monoclinic HfSnSe4 [Cm] by r2SCAN+D3(BJ) -> highest zone-centre vibration of the computed cell 262.5 cm⁻¹
monoclinic YPbGe [Pm] by optB88-vdW (remark: doubtful: it includes the strain energy of another functional's geometry) -> energy of mixing from YGe2 and YPb2 in the Cmcm structure 68.79 meV/atom
cubic CaPbF6 [Fm-3m], at a pressure of 2 GPa by r2SCAN meta-GGA -> volume 19.4 Å³ per atom
orthorhombic GaBAsSb [Pmm2] by r2SCAN-L -> volume 20.7 Å³ per atom
Y2Se3 [R-3c] by MVS -> hole mass (harmonic mean over directions) 0.562 m_e
monoclinic AgGeSeS2 [C2/m], biaxial ε∥ = +3%, (001) plane by r2SCAN+SOC -> density of states within about 0.2 eV of the Fermi level 0.616 states/eV per atom
ZrTiW2Si2 [P4mm] by vdW-DF-cx (remark: doubtful: it includes the strain energy of another functional's geometry) -> energy of formation -0.49 eV per atom
B2CSe [I-42d], on the lattice of B2CS by HSEsol -> calculated smallest direct gap 1.427 eV
trigonal ordered Na0.5Li0.5BeSb [P-3m1] by MACE-MPA-0 (machine-learned potential) -> shear modulus (Hill average) 21.56 GPa, Young's modulus (Hill average) 55.88 GPa, elastic constant C11 101.9 GPa, elastic constant C12 31.93 GPa, elastic constant C13 27.36 GPa, elastic constant C33 53.96 GPa
orthorhombic TiPtAu2 [Cmcm] by EAM (force field) -> volume 16.9 Å³ per atom
trigonal ordered Hf0.2Zr0.8S0.6Se1.4 [P3m1], uniaxial strain ε = +2% along [11-20] by r2SCAN+rVV10 -> energy relative to the unstrained cell 3.535 meV/atom, uniaxial stress, positive in tension 2.261 GPa
monoclinic Ac4N2O3 [C2/m] by r2SCAN meta-GGA -> lowest optical phonon at the zone centre (negative if imaginary) 50.22 cm⁻¹, mean electronic relative permittivity 5.115, long-wavelength refractive index (mean over directions) 2.262
rhombohedral BaLuTe2 [R-3m] by MACE-MPA-0 (machine-learned potential) -> elastic constant C44 35.39 GPa, Poisson's ratio (Hill average) 0.277, longitudinal speed of sound in a polycrystal 3.211 km/s, transverse speed of sound in a polycrystal 1.783 km/s, elastic Debye temperature 181.5 K
monoclinic ScInS3 [P2_1/m], uniaxial strain ε = -0.75% along [010] by r2SCAN+D3(BJ) (remark: without LO-TO splitting) -> top optical phonon 385 cm⁻¹
trigonal In2GaTe2Se [P-3m1], biaxial ε∥ = +1.5%, (11-20) plane by HSE06 hybrid DFT (remark: doubtful) -> density of states within about 0.2 eV of the Fermi level 0.420 states/eV per atom
trigonal ordered Cs0.5Rb1.5KAs [P3m1] by r2SCAN meta-GGA -> calculated smallest direct gap 0.470 eV